Calculated properties

MnSc2Se4 (Fd-3m), (310) surface
functional: DFT (r2SCAN)
remark: on (310), O next to Sc, H to Sc and Se
r2SCAN activation energy for dissociation of adsorbed H2O: 0.50 eV
H2O dissociation TS energy (r2SCAN): -0.774 eV

rhombohedral ordered Hf0.5Ti0.5N (R-3m, #166), (10-14) facet
functional: DFT (r2SCAN)
remark: on (10−14), O next to Hf, H to Hf and N
r2SCAN activation energy for dissociation of adsorbed H2O: 0.18 eV
H2O dissociation TS energy (r2SCAN): -0.55 eV

rhombohedral Zr3N2 (R-3m, #166), (01-15) facet
functional: DFT (r2SCAN)
remark: on (01−15), nearest to Zr
r2SCAN activation energy for dissociation of adsorbed H2O: 0.24 eV
H2O dissociation TS energy (r2SCAN): -0.552 eV

Ta3Al (Cmcm), (110) surface
functional: DFT (r2SCAN)
remark: on (110), next to Ta
r2SCAN activation energy for dissociation of adsorbed H2O: 0.39 eV
final-state energy for H2O dissociation onto adjacent sites (r2SCAN): -2.60 eV
H2O dissociation TS energy (r2SCAN): -0.667 eV

Hf2PbC MAX phase, (0001) facet
functional: DFT (r2SCAN)
remark: on the Hf side of (0001), next to Hf
r2SCAN activation energy for dissociation of adsorbed H2O: 0.21 eV
final-state energy for H2O dissociation onto adjacent sites (r2SCAN): -4.50 eV
H2O dissociation TS energy (r2SCAN): -0.668 eV

Sc4Sb3Te (Cmmm), (010) surface
functional: DFT (r2SCAN)
remark: on the ScSb side of (010), O next to Sc, H to Sb and Sc
r2SCAN activation energy for dissociation of adsorbed H2O: 0.89 eV
dissociative adsorption barrier of gas-phase H2O (r2SCAN): 0.04 eV
final-state energy for H2O dissociation onto adjacent sites (r2SCAN): -0.35 eV
H2O dissociation TS energy (r2SCAN): 0.04 eV

B2 CoGa (Pm-3m, #221), (110) facet
functional: DFT (r2SCAN)
remark: on (110), next to Co
r2SCAN activation energy for dissociation of adsorbed H2O: 1.07 eV
dissociative adsorption barrier of gas-phase H2O (r2SCAN): 0.74 eV
H2O dissociation TS energy (r2SCAN): 0.742 eV

cubic Hg3In (Pm-3m, #221), (111) facet
functional: DFT (r2SCAN)
remark: on (111), O next to In, H to Hg
r2SCAN activation energy for dissociation of adsorbed H2O: 1.54 eV
dissociative adsorption barrier of gas-phase H2O (r2SCAN): 1.36 eV
H2O dissociation TS energy (r2SCAN): 1.359 eV

Tb3Co2Ge4 (C2/m), (001) surface
functional: DFT (r2SCAN)
remark: on the Tb side of (001), O next to Tb, H to Co and Tb
r2SCAN activation energy for dissociation of adsorbed H2O: 0.10 eV
final-state energy for H2O dissociation onto adjacent sites (r2SCAN): -2.46 eV
H2O dissociation TS energy (r2SCAN): -0.815 eV

hexagonal ErAgSn (P63mc, #186), (10-12) facet
functional: DFT (r2SCAN)
remark: on the Sn side of (10−12), O next to Er, H to Er and Sn
r2SCAN activation energy for dissociation of adsorbed H2O: 0.25 eV
final-state energy for H2O dissociation onto adjacent sites (r2SCAN): -2.60 eV
H2O dissociation TS energy (r2SCAN): -0.89 eV

Nb2AlC MAX phase (P63/mmc, #194), (0001) facet
functional: DFT (r2SCAN)
remark: on the Nb side of (0001), nearest to Nb
r2SCAN activation energy for dissociation of adsorbed H2O: 0.15 eV
H2O dissociation TS energy (r2SCAN): -0.588 eV

tetragonal Zr4TaAl3 (I4/mcm, #140), (411) facet
functional: DFT (r2SCAN)
remark: on (411), O next to Zr, H to Ta
r2SCAN activation energy for dissociation of adsorbed H2O: 0.22 eV
H2O dissociation TS energy (r2SCAN): -0.861 eV

tetragonal Ti2TaMo2 (I4/mmm, #139), (110) facet
functional: DFT (r2SCAN)
remark: on (110), O next to Ti, H to Mo and Ti
r2SCAN activation energy for dissociation of adsorbed H2O: 0.13 eV
H2O dissociation TS energy (r2SCAN): -0.723 eV

Ta5Si3N (P63/mcm), (11-22) surface
functional: DFT (r2SCAN)
remark: on (11−22), O next to Ta, H to N and Ta
r2SCAN activation energy for dissociation of adsorbed H2O: 0.41 eV
H2O dissociation TS energy (r2SCAN): -0.573 eV

Heusler Co2MnGa (Fm-3m, #225), (110) facet
functional: DFT (r2SCAN)
remark: on (110), next to Co and Mn
r2SCAN activation energy for dissociation of adsorbed H2O: 0.51 eV
dissociative adsorption barrier of gas-phase H2O (r2SCAN): 0.05 eV
final-state energy for H2O dissociation onto adjacent sites (r2SCAN): -1.38 eV
H2O dissociation TS energy (r2SCAN): 0.05 eV

Fe2P-type Pd2Ge, (11-21) facet
functional: DFT (r2SCAN)
remark: on the first side of (11−21), O next to Ge, H to Pd
r2SCAN activation energy for dissociation of adsorbed H2O: 0.99 eV
dissociative adsorption barrier of gas-phase H2O (r2SCAN): 0.69 eV
final-state energy for H2O dissociation onto adjacent sites (r2SCAN): -0.25 eV
H2O dissociation TS energy (r2SCAN): 0.688 eV